With r2SCAN, we obtain for LiInHfBr6 (space group R3) a density of 4.45 g/cm³, an energy above competing phases of 41 meV/atom and a cohesive energy of 3.47 eV/atom. With r2SCAN, we obtain for Heusler YbPd2Sn a density of 11.06 g/cm³, an energy above competing phases of 14 meV/atom, a cohesive energy of 4.17 eV/atom and a states at Fermi level of 1.56 per eV per atom. With r2SCAN, we obtain for BaPtSi (space group P2_13) a density of 8.04 g/cm³, an energy above competing phases of -170 meV/atom, a cohesive energy of 5.21 eV/atom and a states at Fermi level of 0.21 per eV per atom. With r²SCAN+rVV10, we obtain for dolomite-type barium titanium borate (space group R-3) a density of 4.24 g/cm³, an energy above competing phases of 7 meV/atom and a cohesive energy of 6.78 eV/atom. Calculations on Y3CuCl3 (space group Pm-3m) with r²SCAN+rVV10 yield a density of 4.24 g/cm³, an energy above competing phases of 63 meV/atom, a cohesive energy of 4.62 eV/atom and a states at Fermi level of 0.79 per eV per atom. With r2SCAN, we obtain for Li3In4Ge4 (space group P-43m) a density of 5.18 g/cm³, an energy above competing phases of 21 meV/atom, a cohesive energy of 2.96 eV/atom and a states at Fermi level of 0.21 per eV per atom. Calculations on CaGaGe (space group P6_3/mmc) with PBEsol yield a density of 4.70 g/cm³ and a states at Fermi level of 0.23 per eV per atom. Calculations on CsRbAu2H4 (space group R-3m) with r2SCAN yield a density of 4.76 g/cm³, an energy above competing phases of 32 meV/atom and a cohesive energy of 2.48 eV/atom. With vdW-DF-cx, we obtain for NiAs-type platinum monobismuthide a density of 14.73 g/cm³, an energy above competing phases of -57 meV/atom and a states at Fermi level of 0.47 per eV per atom. With r²SCAN+rVV10, we obtain for Pb5Te3I4 (space group P-1) a density of 6.73 g/cm³, an energy above competing phases of 54 meV/atom and a cohesive energy of 2.96 eV/atom. Calculations on Li3BN2 (lithium boron nitride) (space group C2/m) with r²SCAN+rVV10 yield a density of 1.81 g/cm³ and a cohesive energy of 4.42 eV/atom. Experimentally, Li3BN2 (α, tetragonal, P42212) has a density of 1.75 g/cm³ (experimental density). With r²SCAN+D4, we obtain for Te3Cl2 (space group P21/c) a density of 4.79 g/cm³ and an energy above competing phases of -18 meV/atom. Experimentally, it has a density of 4.98 g/cm³ (single crystal, X-ray density, X-ray diffraction). With r²SCAN+rVV10, we obtain for Ag4VO4 (space group I-4) a density of 6.97 g/cm³, an energy above competing phases of 40 meV/atom, a cohesive energy of 4.32 eV/atom and a states at Fermi level of 0.14 per eV per atom. With r2SCAN, we obtain for MgCd(SCN)4 (space group Pc) a density of 1.73 g/cm³ and a cohesive energy of 4.67 eV/atom. With r²SCAN+rVV10, we obtain for Sc2CoCu (space group P4/mmm) a density of 5.47 g/cm³, a cohesive energy of 4.68 eV/atom and a states at Fermi level of 0.509 per eV per atom. Calculations on wurtzite magnesium telluride (space group P6_3mc) with r²SCAN+rVV10 yield a density of 3.77 g/cm³, an energy above competing phases of -493 meV/atom and a cohesive energy of 3.19 eV/atom. As measured, it has a density of 3.85 g/cm³ (wurtzite). As measured, MgTe (phase not stated) has a cohesive energy of 132 kcal/mol (four-coordinate structure). With r2SCAN, we obtain for LuAlSi (space group P-6m2) a density of 6.78 g/cm³, an energy above competing phases of 89 meV/atom, a cohesive energy of 4.73 eV/atom and a states at Fermi level of 0.15 per eV per atom. With r2SCAN, we obtain for HfMoB2 (space group Amm2) a density of 10.78 g/cm³, an energy above competing phases of 43 meV/atom, a cohesive energy of 6.86 eV/atom and a states at Fermi level of 0.12 per eV per atom. With r²SCAN+rVV10, we obtain for BaPtH6 (space group R-3m) a density of 5.93 g/cm³, an energy above competing phases of 77 meV/atom and a cohesive energy of 3.27 eV/atom. With PBEsol, we obtain for ZrOsBe (space group Pnma) a density of 11.26 g/cm³ and a states at Fermi level of 0.42 per eV per atom. Calculations on GaGeP (space group P3m1) with r2SCAN yield a density of 4.54 g/cm³ and a cohesive energy of 3.68 eV/atom. Calculations on C54 NbSi2 (space group Fddd) with PBEsol yield a density of 5.72 g/cm³ and a states at Fermi level of 0.33 per eV per atom. Experiment gives NbSi2 (CrSi2 type, P6222) a density of 5.652 g/cm³ (X-ray). Calculations on NaYTl2 (space group P4/mmm) with r2SCAN yield a density of 8.17 g/cm³, an energy above competing phases of -23 meV/atom, a cohesive energy of 2.69 eV/atom and a states at Fermi level of 0.49 per eV per atom. With r2SCAN, we obtain for AgZnGaS3 (space group Cm) a density of 4.50 g/cm³ and an energy above competing phases of 22 meV/atom.